Q: What does DFT-r2SCAN give for orthorhombic Y3Pd4Ge4 (No. 71)?
A: The states at the Fermi level per eV per atom of its element (Y 4d) is 0.70, the states at the Fermi level per eV per atom of its element (Pd 4d) is 0.34, the states at the Fermi level per eV per atom of its element (Ge 4s) is 0.033 and the states at the Fermi level per eV per atom of its element (Ge 4p) is 0.48.

Q: What does r²SCAN+U give for monoclinic Mn3OF5 (No. 12)?
A: The magnetisation is 1.47 T and the spin polarisation at Fermi level is 100 %.

Task: estimate the r²SCAN+rVV10 result for LuScS2Br2 (Pmm2).
Answer: electrons per atom (filled shells, Lu 5d) 1.9, electrons per atom (filled shells, Lu 4f) 14, band centre from the valence band top (filled shells, Lu 4f) -3.54 eV, electrons per atom (filled shells, Sc 3d) 1.6, electrons per atom (filled shells, S 3p) 4.8 and band centre from the valence band top (filled shells, S 3p) -1.88 eV

Q: What does r²SCAN+rVV10 give for monoclinic Rb2NpSnSe4 (No. 10)?
A: The net magnetic moment is 0.00 μB/atom.

Q: What does r²SCAN+U give for rhombohedral Mg2CdPuO6 (No. 146)?
A: The electrons per atom (filled shells, O 2p) is 4.9 and the band centre from the valence band top (filled shells, O 2p) is -2.59 eV.

Q: What does r²SCAN+rVV10 give for Y5Te5Se2 (C2/m)?
A: The mean interband ε2 from 800 to 2500 nm is 3.8.

Task: estimate the DFT-r2SCAN result for tetragonal CaSc2Pt2 (No. 139).
Answer: mean Bader basin volume (Ca) 15.2 Å³, mean Bader basin volume (Sc) 12.0 Å³ and mean Bader basin volume (Pt) 36.3 Å³

Q: What does DFT-r2SCAN give for hexagonal Pd2TiIn (No. 194)?
A: The interband ε2 (3 eV) is 16 and the interband ε2 (5 eV) is 9.8.

Task: estimate the DFT-r2SCAN result for Fe2CoB2 (P4/mbm).
Answer: mean Bader charge (Fe) 0.57 e, mean Bader charge (Co) 0.08 e and mean Bader charge (B) -0.60 e

Q: What does DFT-r2SCAN give for monoclinic Ba3Ag3Sn (No. 12)?
A: The formation energy is -0.38 eV/atom.

Q: What does DFT-r2SCAN give for tetragonal MgTi2Co2Ir2Al (No. 115)?
A: The largest spin moment within a sphere is 1.26 μB and the best other order less best altermagnet is -1.1 meV per magnetic atom.

Task: estimate the r²SCAN+rVV10 result for C9H8MnO6 (P21).
Answer: electron mass within layers 5.4 m_e, electron density of states mass 5.1 m_e, effective density of conduction states at 300 K 2.9e+20 per cm³, distance to the next conduction band of its spin 0.00 eV, hole density of states mass 25 m_e and effective density of valence states at 300 K 3.1e+21 per cm³

Task: estimate the DFT-r2SCAN result for monoclinic Ti2Cr2C3 (No. 12).
Answer: resistivity times mean free path along worst axis 27.4 ×10⁻¹⁶ Ω m²

Task: estimate the DFT-r2SCAN result for hexagonal La3CoSiS7 (No. 173).
Answer: bulk over shear modulus 2.03, longitudinal sound speed 4.96 km/s, transverse sound speed 2.70 km/s, mean sound speed 3.01 km/s, Debye temperature 319 K and minimum lattice thermal conductivity 0.73 W/(m K)

Task: estimate the r²SCAN+rVV10 result for Ba3Zn2Sb4 (C2/m).
Answer: mean Bader charge (Ba) 1.29 e, mean Bader charge (Zn) 0.21 e and mean Bader charge (Sb) -1.07 e

Q: What does DFT-r2SCAN give for triclinic ordered CuIn0.5Al0.5SeS (No. 1)?
A: The gap slope with pressure is 54.3 meV/GPa, the calculated gap slope with log volume is -3.95 eV, the calculated least direct gap slope with log volume is -3.95 eV and the hydrostatic bulk modulus is 72.7 GPa.